DFT results

compound & symmetry & system & method & result \\
\hline
W3ReS8 & Pmm2 & Cl on the S site (Cl_S) (site 4 of 4), 12.5% Cl & PBE+D3(BJ) & length of lattice vector a 3.119 angstrom; cell length b 12.54 angstrom; c-axis lattice parameter 5.444 angstrom; average bond length at the dopant site (3 nearest neighbors) 2.691 angstrom; relative change in mean atomic volume 2.406 % \\
Ag5In3 & P-3m1 & - & DFT (PBE) & length of lattice vector a 3.106 angstrom; c-axis lattice parameter 20.25 angstrom \\
CsAu3O2 & P-3m1 & Ba on the Cs site (Ba_Cs), 16.7% Ba & DFT (PBEsol) & length of lattice vector a 5.846 angstrom; c-axis lattice parameter 4.934 angstrom; average bond length at the dopant site (18 nearest neighbors) 3.812 angstrom; relative change in mean atomic volume -3.079 % \\
Ga4Sb3P & P-43m & - & DFT (PBEsol) & length of lattice vector a 5.942 angstrom \\
tetragonal SnF2 & - & - & DFT (PBEsol) & length of lattice vector a 5.049 angstrom; c-axis lattice parameter 8.249 angstrom \\
ferroelectric LiTaO3 & R3c & Mo substituting for Ta, 1 in 8 & DFT (PBE) & length of lattice vector a 5.186 angstrom; c-axis lattice parameter 13.91 angstrom; average bond length at the dopant site (6 nearest neighbors) 1.980 angstrom; relative change in mean atomic volume -0.403 % \\
Pd4S & P-42_1c & O on the S site (O_S), 1 in 8 & DFT (r2SCAN) & length of lattice vector a 5.116 angstrom; c-axis lattice parameter 5.643 angstrom; average bond length at the dopant site (8 nearest neighbors) 2.404 angstrom; relative change in mean atomic volume -0.843 % \\
ordered In0.5Ga0.5Se & - & two-dimensional (2D) nanosheet & DFT (PBEsol) & length of lattice vector a 3.861 angstrom; thickness t measured between outermost atomic centres 5.094 angstrom \\